First-principles data

Al9 Cu4 La11 (Cmmm) / DFT (r2SCAN) / principal component of the electric field gradient at the copper site: 7.13 ×10²¹ V/m² / EFG asymmetry (Cu): 0.37 / Cu quadrupolar coupling magnitude: 37.9 MHz / highest Cu NQR frequency: 19.4 MHz
C14H19NO3 (P2_1) / r2SCAN+rVV10 / principal component of the electric field gradient at the nitrogen site: -7.72 ×10²¹ V/m² / EFG asymmetry (N): 0.12 / N quadrupolar coupling magnitude: 3.81 MHz / highest N NQR frequency: 2.98 MHz
TaV2Sb (Ama2) / DFT (r2SCAN) / principal component of the electric field gradient at the tantalum site: 4.10 ×10²¹ V/m² / EFG asymmetry (Ta): 0.13 / Ta quadrupolar coupling magnitude: 314 MHz / highest Ta NQR frequency: 67.2 MHz / principal component of the electric field gradient at the antimony site: 2.63 ×10²¹ V/m² / EFG asymmetry (Sb): 0.30
C1 Fe2 Mn3 Si1 (Cmcm) / DFT (r2SCAN) / principal component of the electric field gradient at the silicon site: -2.64 ×10²¹ V/m² / EFG asymmetry (Si): 0.76 / principal component of the electric field gradient at the carbon site: -0.77 ×10²¹ V/m² / EFG asymmetry (C): 0.82
Mg5SnCl12 (C2/m) / r2SCAN+rVV10 / principal component of the electric field gradient at the tin site: 3.36 ×10²¹ V/m² / EFG asymmetry (Sn): 0.01
Ruddlesden-Popper Ba3Zr2S7 (I4/mmm) / r2SCAN+rVV10 / principal component of the electric field gradient at the zirconium site: -1.27 ×10²¹ V/m² / EFG asymmetry (Zr): 0.00 / Zr quadrupolar coupling magnitude: 5.39 MHz / highest Zr NQR frequency: 1.62 MHz
C1 Mg1 Sc2 (P6_3/mmc) / DFT (r2SCAN) / principal component of the electric field gradient at the scandium site: 0.98 ×10²¹ V/m² / EFG asymmetry (Sc): 0.00 / Sc quadrupolar coupling magnitude: 5.23 MHz / highest Sc NQR frequency: 1.12 MHz / principal component of the electric field gradient at the magnesium site: -1.20 ×10²¹ V/m² / EFG asymmetry (Mg): 0.00
Cs2 H6 In1 K1 (Fm-3m) / DFT (r2SCAN) / principal component of the electric field gradient at the cesium site: 0.00 ×10²¹ V/m² / principal component of the electric field gradient at the potassium site: 0.00 ×10²¹ V/m² / principal component of the electric field gradient at the indium site: 0.00 ×10²¹ V/m² / principal component of the electric field gradient at the hydrogen site: 0.45 ×10²¹ V/m² / EFG asymmetry (H): 0.00 / H quadrupolar coupling magnitude: 0.031 MHz